First-principles data

| Formula | Case | Theory | Remark | Result |
|---|---|---|---|---|
| non-crystalline HfO2 with 6.7 surface OH groups per square nanometer | reaction O-H* + ZrCl4 → O-ZrCl3* + HCl at a full inhibitor layer of aniline (bound by aniline + OH* → C6H6N* + H2O; 4.2 per nm²), less one molecule per cell,, 1.19 nm² cell | rev-vdW-DF2//r2SCAN+rVV10 | not checked against measurements; one patch of a glass that a learned potential made | transition-state energy (relative to the separated reactants) -0.19 eV; activation barrier (from the adsorbed state) 1.12 eV; shift of the transition-state energy by the inhibitor (inhibited less uninhibited surface, each at its best site) 1.13 eV; reaction energy (from the separated reactants to the adsorbed products) -0.39 eV; reaction energy (from the separated reactants to the separated products) -0.69 eV |
| TiN(111), with a full layer of O in the places of the next N, and H on one O in three | reaction O-H* + HfCl4 → O-HfCl3* + HCl at a full inhibitor layer of 3-hexyne (bound by hexyne + H* → C6H11*; 3.1 per nm²), 1.62 nm² cell | optB88-vdW//r2SCAN+rVV10 | not checked against measurements; from a constrained structure, not a true saddle; the true top may be higher | transition-state energy (relative to the separated reactants) 1.18 eV; activation barrier (from the adsorbed state) 1.74 eV; shift of the transition-state energy by the inhibitor (inhibited less uninhibited surface, each at its best site) 2.25 eV |
| bare W(110) | reaction Hf(MeCp)2Me2 → C14H19Hf* + H* (by C-H scission; Hf(MeCp)2Me2 = dimethylbis(methylcyclopentadienyl)hafnium) at a full inhibitor layer of bis(dimethylamino)dimethylsilane (bound by SiMe2(NMe2)2 → SiC4H12N* + C2H6N*; 1.3 per nm²), less one molecule per cell,, 1.48 nm² cell | rev-vdW-DF2//r2SCAN+rVV10 | not checked against measurements; a higher saddle may lie on the way | transition-state energy (relative to the separated reactants) -1.27 eV; activation barrier (from the adsorbed state) 0.24 eV; shift of the transition-state energy by the inhibitor (inhibited less uninhibited surface, each at its best site) 0.80 eV |
| bare Ru(0001) | reaction [C2H5S]* + Hf(NMe2)4 → NMe2* + [C2H5S]Hf(NMe2)3 (Hf(NMe2)4 = tetrakis(dimethylamido)hafnium) at a full inhibitor layer of diethyl disulfide (bound by Et2S2 → 2 C2H5S*; 2.5 per nm²), less one molecule per cell,, 1.57 nm² cell | optB88-vdW//r2SCAN+rVV10 | not checked against measurements; an unconfirmed saddle | transition-state energy (relative to the separated reactants) -0.34 eV; activation barrier (from the adsorbed state) 0.81 eV |
| non-crystalline SiO2 with 4.1 surface OH groups per square nanometer | reaction Ru(tmm)(CO)3 → Ru(tmm)(CO)2* + CO (Ru(tmm)(CO)3 = tricarbonyl(trimethylenemethane)ruthenium) at a full inhibitor layer of (dimethylamino)dimethyl(octyl)silane (bound by SiMe2(nOct)(NMe2) + H* → SiC10H23* + C2H7N; 2.8 per nm²), less one molecule per cell,, 1.45 nm² cell | optB88-vdW//r2SCAN+rVV10 | not checked against measurements; an unconfirmed saddle; one patch of a glass that a learned potential made; the reference layer relaxed to a lower form; the slab has a lower form | transition-state energy (relative to the separated reactants) 0.89 eV; activation barrier (from the adsorbed state) 1.84 eV; shift of the transition-state energy by the inhibitor (inhibited less uninhibited surface, each at its best site) 0.19 eV |
| clean Cu(100) | reaction Hf(NMe2)4 → C8H23HfN4* + H* (by C-H scission; Hf(NMe2)4 = tetrakis(dimethylamido)hafnium) at a full inhibitor layer of aniline (bound by aniline → C6H6N* + ½ H2; 3.9 per nm²), less one molecule per cell,, 1.01 nm² cell | optB88-vdW//r2SCAN+rVV10 | not checked against measurements; from a constrained structure, not a true saddle; the inhibitors move aside, over an unknown barrier | transition-state energy (relative to the separated reactants) -0.03 eV; activation barrier (from the adsorbed state) 1.30 eV |